compound  system  method  remark  result
InGaZnO$_{4}$ in a low-density amorphous state at 4.75 g/cm³  O atom (bonded to 1 In, 1 Ga and 1 Zn; 3.27 Å from the defect) at interstitial H (charge -1; as a hydroxyl; nearest metals Zn at 2.5 Å, In at 2.7 Å, In at 2.7 Å, Ga at 2.9 Å and Ga at 3.6 Å)  r²SCAN  not checked against measurements; a learned potential made the glass; it may ionize in a larger cell; metals trap two of the electrons, and in HSE06 such forms are almost never as stable as charge +1; without the cell's charged background, about 0.2 eV higher per unit of positive charge; with the core hole its sign may differ  initial-state O 1s binding-energy shift (relative to its element's mean in the defect-free film) -0.21 eV; initial-state O 1s binding-energy shift (relative to the same atom without the defect) -0.12 eV
polar orthorhombic (Pca21) Hf0.5Zr0.5O2 with Ga on 6.25% of the cation sites and compensating vacancies on 1.56% of the O sites  clamped to the polar phase's (001) plane at +3% biaxial strain, in its own lowest orientation, one quasi-random Hf15Zr15Ga2O63 cell  DFT-LDA  not checked against measurements  energy relative to the monoclinic film 79.8 meV per formula unit
initially bare GaAs(110), after adsorbing 6.7 HF per nm²  reaction HF(g) → HF(surface, split or whole), 1.35 nm² cell  HSE06//r²SCAN+rVV10  r2SCAN+rVV10 missed its lab check on metals  mean reaction energy (from zero up to this coverage) -0.70 eV; mean reaction energy (from 4.4 per nm² up to this coverage) -0.38 eV
gas-phase dissociative electron attachment e⁻ + GeH(NMe2)2 → GeH(NMe2)⁻ + NMe2  -  B2GP-PLYP-D3(BJ)//ωB97X-D3(BJ)  not checked against measurements  thermochemical threshold energy at 0 K 1.10 eV
clean Ru(0001)  HfI4 adsorbed on a full inhibitor layer of aniline (bound by aniline → C6H6N* + ½ H2; 1.9 per nm²), less one molecule per cell,, 1.57 nm² periodic slab model  r²SCAN+rVV10  not checked against measurements  molecular adsorption energy (negative if bound) -5.26 eV
amorphous In-Ga-O with In:Ga = 3:1  In atom (bonded to 5 O at 2.07 to 2.19 Å), quenched structure 3, no defects  HSE06 on r²SCAN geometries  such values missed their lab check, which had only other elements; a learned potential made the glass  quadrupole coupling C_Q of ¹¹⁵In 265 MHz
ferroelectric orthorhombic HfO$_{2}$  Ir$_{\mathrm{Hf}}$  r²SCAN with HSE06 band edges  -  lowest stable charge -3 e
aqueous cleavage of the Si-O bond of Si(CH=CH2)(OH)2-OSiH3 (a cluster model of a low-k film or a silane's monolayer) by OH⁻  explicit solvation by 3 further H2O, 1 mol dm⁻³ etchant, by an associative mechanism  ωB97M-V/C-PCM//B3LYP-D4  this method missed its lab check; the change with temperature is unreliable  log10 of the Eyring rate per bond in s⁻¹ (80 °C, 1 mol/L of etchant) 5.3
an O vacancy in amorphous In-Ga-Zn oxide (In:Ga:Zn = 1:4:1)  Fermi level at the conduction band minimum, against ½O2  HSE06 (relaxed in HSE06)  a learned potential made the glass; not checked against measurements; some of its traps are shallow in r2SCAN, and may ionise in a larger cell  standard deviation over sites of the formation energy (charge 0) 0.37 eV
bis(N,N'-diisopropylacetamidinato)cobalt adsorbed on bare Cu(111)  undissociated, 0.67 molecules/nm²  rev-vdW-DF2  the same calculation in r2SCAN+rVV10 missed its lab check; partly dissociated, with a bond stretched by over 18%  adsorption energy (negative if bound) -1.55 eV
amorphous In-Ga oxide (In:Ga = 1:2)  In atom (bonded to 5 O; 3.84 Å from the defect) at an O vacancy (charge 0; the missing O was bonded to 1 In and 2 Ga; nearest metals Ga at 1.4 Å, Ga at 2.0 Å, In at 2.1 Å, Ga at 3.4 Å and Ga at 3.4 Å)  HSE06 on r²SCAN geometries  such values missed their lab check, which had only other elements; a learned potential made the glass  quadrupole coupling C_Q of ¹¹⁵In -320 MHz
amorphous phase of In-Ga-Zn-O with 2:3:1 cation stoichiometry  Ga atom (bonded to 4 O at 1.80 to 1.90 Å) (the higher in coupling of 2 such), quenched structure 1, no defects  r²SCAN with semicore states  such values missed their lab check; a learned potential made the glass  quadrupole coupling C_Q of ⁷¹Ga -19.7 MHz